[PBE0-D3(BJ) on r2SCAN+rVV10 geometries] SiO2 glass, reaction Si-O + H2S → Si-SH + H-O of one molecule with one Si-O bond, attack on the Si of an SiO4 unit at one 1.64 Å bond chosen for a low saddle point, leaving O shared by 2 Si with a bridging angle of 128° (remark: barely checked against measurements; a learned potential made the glass; probably about 0.2 eV too low, to judge by coupled cluster on molecules): saddle-point energy (isolated molecule + pristine glass taken as zero) = 0.97 eV, E_a (from the molecule's lowest state next to the bond) = 1.38 eV